Calculated properties

tetragonal TbOsPO (P4/nmm) was studied in r²SCAN, where its formation energy equals -2.09 eV/atom.

Within r²SCAN, orthorhombic ScSiB3O8 (Pna2_1) is found to have a formation energy of -2.89 eV/atom.

orthorhombic prussic acid was studied in r²SCAN, where its formation energy equals 0.32 eV/atom.

Within r²SCAN, PdGeS (P213) is found to have a formation energy of -0.47 eV/atom.

Within r²SCAN, cubic Laves phase YPt2 is found to have a formation energy of -1.18 eV/atom.

Within HSE06, orthorhombic lead hafnium oxide (PbHfO3) (Amm2) is found to have a formation energy of -2.57 eV/atom.

Within r²SCAN, trigonal Hf4Zr4N (P3m1) is found to have a formation energy of -0.46 eV/atom.

Within r2SCAN+rVV10, Li4Ba3Bi4 (Immm) is found to have a formation energy of -0.95 eV/atom.

LaCuBeSi2 (I-4m2) was studied in r²SCAN, where its formation energy equals -0.51 eV/atom.

Within HSE06+D3, orthorhombic ScHIBr (Cmc2_1) is found to have a formation energy of -1.35 eV/atom.

rhombohedral Ba3SnS4 (R3m) was studied in r2SCAN+rVV10, where its formation energy equals -1.98 eV/atom.

Within r2SCAN+rVV10, orthorhombic diindium tritelluride (In2Te3) (Imm2) is found to have a formation energy of -0.41 eV/atom. Measurements on In2Te3 (F-43m) find a formation enthalpy of -191.7 kJ/mol.

Within r²SCAN, trigonal CaCu2P2 (P-3m1) is found to have a formation energy of -0.58 eV/atom.

Within r2SCAN+rVV10, Tl2In2V2O7 (P-3m1) is found to have a formation energy of -1.82 eV/atom.

orthorhombic YPd2Be3 (Cmmm) was studied in r²SCAN, where its formation energy equals -0.56 eV/atom.

Zn7Nb2N8 (F-43m) was studied in r²SCAN, where its formation energy equals -0.40 eV/atom.